First-principles data

| Formula | Symmetry | Method | Result |
|---|---|---|---|
| triclinic Zn<sub>2</sub>Fe(PO<sub>4</sub>)<sub>2</sub> | P-1 | r²SCAN+U | Curie Weiss temperature -0.028 K |
| orthorhombic Sr<sub>2</sub>GaTiS<sub>5</sub> | Cmc2<sub>1</sub> | r2SCAN meta-GGA | energy above hull 42 meV/atom; cohesive energy 4.65 eV/atom; density 3.74 g/cm³ |